Simulation summary

Crystal & Symmetry & System & Method & Remark & Result \\
\hline
cubic diamond (C) & - & (N$_{\mathrm{C}}$ + V$_{\mathrm{C}}$) complex, charge 0, spin 1/2, about Cs symmetry, nucleus: C with 3 C at 1.49 to 1.51 Å, 2.68 Å from the atom with the most spin & hybrid DFT (HSE06) & may be spin-contaminated & principal ¹³C hyperfine value (smallest in size) -122 MHz; principal ¹³C hyperfine value (middle in size) -122 MHz; principal ¹³C hyperfine value (largest in size) -283 MHz; core-polarization part of the isotropic ¹³C hyperfine coupling 62.2 MHz \\
bixbyite In$_2$O$_3$ & - & Ag$_{\mathrm{In}}$ defect, charge +1, spin 1/2, on the In site with 6 O at a mean 2.18 Å, about Ci symmetry, nucleus: In with 6 O at 2.13 to 2.28 Å, 3.37 Å from the atom with the most spin, mean of 2 alike & DD-PBE0 on HSE06 geometries & the isotropic part lacks core polarization & isotropic ¹¹⁵In hyperfine coupling a -58.0 MHz; axial ¹¹⁵In hyperfine coupling b (A∥ = a + 2b) -0.72 MHz \\
bare rutile GeO2(110) & - & ordered monolayer of the amine C6H7N (R-NH2 → RNH2*, R = phenyl), 4.2 molecules per nm², 3 per cell & rev-vdW-DF2 & sensitive to the slab's thickness; not every molecule is bonded to the surface & mean number of bonds to the surface 0.67 per molecule; mean bond length from the molecule's N to the surface's Ge 2.11 Å \\
missing Si atom close to the SiO$_2$/Si(111) heterointerface & - & 4.9 Å into the Si from interface 1, Si coordination 4 & DFT (r2SCAN) & one site in one model; one charge is only metastable; a nearby site is lower; a lower state of another sort isn't counted; the defect moves or rebonds away from this site; the same calculation in HSE06 missed its lab check & transition level above valence band of Si (-1/-2) 0.93 eV \\
bare (0001) β-Si$_3$N$_4$ & - & C atom (bonded to H and 2 O, and to N of the surface) of intact adsorbed HCOOH, adsorbed at an areal density of 0.67/nm² & HSE06 ΔSCF on r2SCAN+rVV10 geometries & its lab check passed, but had no case like this; the surface is metastable, as it has a lower form; at best metastable, as a reacted form is lower & core-level C 1s binding energy (from the vacuum level of the adsorbate-free surface, calibrated to one measured line) 294.71 eV \\
Pd$_2$Si & P$\bar{6}$2m & yttrium diffusion via vacancies, substituting for Pd, as a complex with a vacant Pd site & DFT (r2SCAN) & - & Bader charge of Y (in the lowest state) 1.74 e; magnetic moment of Y (in the lowest state) 0 μB; relaxation volume (in the lowest state) 4.7 Å³; shortest Y-Pd distance (in the lowest state) 2.84 Å; shortest Y-Si distance (in the lowest state) 2.92 Å \\
zinc-blende GaAs & - & (Be$_{\mathrm{Ga}}$ + Ga$_{\mathrm{As}}$) complex, charge -1, atom: Ga with 3 Ga at 2.38 Å, part of the defect & HSE06 ΔSCF on r2SCAN geometries & such values missed their lab check, which had only other elements; one k-point can split like atoms by about 0.3 eV & core-level Ga 2p binding-energy shift (relative to the perfect crystal) -0.99 eV \\
alpha-Al$_2$O$_3$ & - & Ir$_{\mathrm{Al}}$ defect, charge -1, spin 1/2, about C1 symmetry, nucleus: O with 3 Al at 1.78 to 1.93 Å and 1 Ir at 2.27 Å, 2.27 Å from the atom with the most spin & hybrid DFT (HSE06) & - & net p spin on the atom (in its PAW sphere) 0.093 electrons \\
wurtzite GaN & - & (As$_{\mathrm{N}}$ + Mg$_{\mathrm{Ga}}$) complex, minimum-energy configuration at every charge state & DFT (r2SCAN) & the pair may not be bound; not checked against measurements & relaxation volume (charge -1, Fermi level at the valence band top) 19.1 Å³; relaxation volume (charge -1, Fermi level at the conduction band bottom) 13.4 Å³; slope of the formation energy with tensile biaxial strain in the (001) plane (charge -1, Fermi level at the valence band top) -372 meV/%; slope of the formation energy with tensile strain under uniaxial stress along [100] (charge -1, Fermi level at the valence band top) -126 meV/% \\
aqueous cleavage of the Si-O bond of Si(OH)3-OAs(OH)2 (a cluster model of arsenic-doped oxide) by HF with HCl & - & 3 additional explicit water molecules, 1 M preassociated etchant, associative pathway & B3LYP-D4/C-PCM & this method missed its lab check & Gibbs energy rise at 25 °C (between the two points that set ωB97M-V's barrier) 36.3 kJ/mol \\
bare Ni(111) substrate & - & ordered monolayer of the phosphonic acid C18H39O3P (R-PO(OH)2 → RPO3* + H2, R = octadecyl), packing density 3.85 molecules/nm², 1 per supercell & BEEF-vdW on rev-vdW-DF2 geometries & this kind of calculation missed its lab check; such changes were mostly too negative & change in work function on coating -0.45 eV \\
cubic ZnTe & - & Ag$_{\mathrm{i}}$ defect & hybrid DFT (HSE06) & - & distance from the Ag atom to its nearest neighbour, Zn (charge +1) 2.75 Å \\
a bilayer of ZrSSe (Se-Zr-S from the bottom) on SnS2 in AbC BaC stacking & - & sites lettered from the bottom, anions in capitals, strained to a common lattice & rev-vdW-DF2 & not checked against measurements & valence band maximum relative to the vacuum above -5.979 eV; conduction band minimum relative to the vacuum above -5.516 eV \\
adsorbate-free Co(0001) & - & Co atom (bonded to 7 C, and to 2 Co of the surface) of intact adsorbed CoCp(CO)2, adsorbed at an areal density of 1.19/nm² & r2SCAN ΔSCF on r2SCAN+rVV10 geometries & not checked against measurements; less sure for a transition metal in a compound & core-level Co 2p3/2 binding-energy shift (relative to Co bonded to 7 C in gaseous CoCp(CO)2, after adding the adsorbate-free surface's work function) -2.36 eV; initial-state part of the Co 2p3/2 shift (relative to Co bonded to 7 C in gaseous CoCp(CO)2, after adding the adsorbate-free surface's work function) 0.78 eV; final-state (screening) part of the Co 2p3/2 shift (relative to Co bonded to 7 C in gaseous CoCp(CO)2, after adding the adsorbate-free surface's work function) -3.14 eV \\
Al(Me-amd)(C2H5)2 adsorbed on Al-terminated θ-CuAl2(001) & - & Me-amd: N,N'-dimethylacetamidinate & detailed balance with unit sticking on optB88-vdW//rev-vdW-DF2 & the same calculation in rev-vdW-DF2 missed its lab check on binding energies & log10 of the desorption rate constant in s⁻¹ (200 °C) 1.4 \\
gaseous Al(acac) & - & name: (acetylacetonato)aluminium & G0W0@ωB97X-D3(BJ)//ωB97X-D3(BJ) & not checked against measurements & binding energy of occupied level 14 (counted from the highest, with levels of like energy grouped) 17.2 eV; binding energy of occupied level 15 (counted from the highest, with levels of like energy grouped) 18.9 eV; binding energy of occupied level 16 (counted from the highest, with levels of like energy grouped) 19.9 eV; binding energy of occupied level 17 (counted from the highest, with levels of like energy grouped) 23.2 eV; binding energy of occupied level 18 (counted from the highest, with levels of like energy grouped) 24.5 eV; binding energy of occupied level 19 (counted from the highest, with levels of like energy grouped) 25.3 eV \\
HfO$_2$ & Pca2$_1$ & Si$_{\mathrm{Hf}}$ defect, total spin moment of 0 μB in the 0 charge state and 1 μB in the -1 charge state, with a metastable structure in the 0 charge state & hybrid DFT (HSE06) & - & transition level above valence band (0/-1) 4.95 eV; transition level below conduction band (0/-1) 1.14 eV \\
OH-terminated m-ZrO$_2$($\bar{1}$11) (4.5 bridging OH nm⁻²) & - & surface O atom (bonded to 3 Zr, and to B of the adsorbate; 0.9 Å below the adsorbate-free surface's top heavy atom) beside intact adsorbed BF3, adsorbed at an areal density of 0.75/nm² & PBEsol ΔSCF on r2SCAN+rVV10 geometries & its lab check passed, but had no case like this; a bond of the surface opens & core-level O 1s binding energy (from the vacuum level of the adsorbate-free surface, calibrated to one measured line) 536.15 eV; core-level O 1s binding-energy shift (relative to the substrate's own line) 1.32 eV \\
gas-phase adduct of In(NH$_2$)$_2$Cl with NH$_3$ preceding protonolysis to In(NH$_2$)$_3$ and HCl & - & S = 0 & ωB97X-D3(BJ) & - & In-Cl distance (bond that the reaction breaks) 2.37 Å; In-Cl Mayer bond order (bond that the reaction breaks) 0.89; H-N distance (bond that the reaction breaks) 1.02 Å; H-N Mayer bond order (bond that the reaction breaks) 0.96; In-N distance (bond that the reaction forms) 2.31 Å; In-N Mayer bond order (bond that the reaction forms) 0.39 \\
pristine W(110) after an uptake of 1.2 O atoms nm⁻² & - & recoil ejection of WO from the surface, recoil of 11.56 eV along the outward normal given to the entire WO group with the ligands it shares with neighbours, 10 W–W and 2 O–W bonds to the surface, W 1.16 Å beneath the top atom, cell area 0.85 nm², 0 K, one trajectory, leaving fragment counted as the kicked atoms and ligands that stayed on, excluding any that detached & r2SCAN molecular dynamics & - & rise of the departing fragment (at 192.46 fs) 3.51 Å; rise of the departing fragment (at 267.45 fs) 4.01 Å; rise of the departing fragment (at 366.45 fs) 4.50 Å \\
amorphous In-Zn oxide (In:Zn = 1:3) & - & Zn atom (bonded to 4 O; 2.92 Å from the defect) at interstitial H (charge -1; as a hydroxyl; nearest metals Zn at 2.5 Å, Zn at 2.6 Å, Zn at 2.7 Å, Zn at 2.7 Å and In at 2.9 Å) & DFT (r2SCAN) & not checked against measurements; a learned potential made the glass; it may ionize in a larger cell; metals trap two of the electrons, and in HSE06 such forms are almost never as stable as charge +1; includes a lasting rearrangement of the glass; without the cell's charged background, about 0.2 eV higher per unit of positive charge; with the core hole its sign may differ & initial-state Zn 1s binding-energy shift (relative to its element's mean in the defect-free film) -0.13 eV; initial-state Zn 1s binding-energy shift (relative to the same atom without the defect) 0.18 eV \\
shorted FeCAP made of (001)-oriented Pca21 Hf$_{0.5}$Zr$_{0.5}$O$_2$ and W(110) electrodes & - & 8 cation planes thick, ordered alloy, bcc W strained to fit the film, abrupt single-domain model, polarization counted from cubic fluorite, with Mo in place of the metal of the electrode's first plane at its top interface, at the top electrode & PBEsol with a finer k-mesh on r2SCAN+rVV10 geometries & the same calculation in r2SCAN+rVV10 missed its lab check; includes any change in the interface's bonding & change in the electron barrier on polarization switching (pointing away from the electrode minus toward it) -0.01 eV \\
MoSi$_2$ & I4/mmm & freestanding 2.27-nm-thick (110)-oriented thin film, 10-monolayer film, J ∥ [1$\bar{1}$$\bar{1}$], 300 K & PBEsol + non-self-consistent spin-orbit coupling on rescaled r2SCAN geometries & not checked against measurements & ballistic conductance per width 7.65 G₀/nm; ballistic conductance per cross-sectional area 0.262 ×10¹⁵ S/m²; ratio to the bulk's ballistic conductance per area 1.69; ratio to the bulk's conductivity (at the same constant relaxation time) 0.992 \\
gas-phase protolysis Pt(CH3)3Cp + CH3C(O)OH → Pt(CH3C(O)O)(CH3)2Cp + CH4 & - & - & transition-state theory with Eckart tunneling on ωB97M-V//ωB97X-D3(BJ) & this method missed its lab check on rates & log10 of the rate constant in cm³ molecule⁻¹ s⁻¹ (100 °C, high-pressure limit) -32.9; log10 of the rate constant in cm³ molecule⁻¹ s⁻¹ (200 °C, high-pressure limit) -29.4; log10 of the rate constant in cm³ molecule⁻¹ s⁻¹ (300 °C, high-pressure limit) -27.0; log10 of the rate constant in cm³ molecule⁻¹ s⁻¹ (400 °C, high-pressure limit) -25.3 \\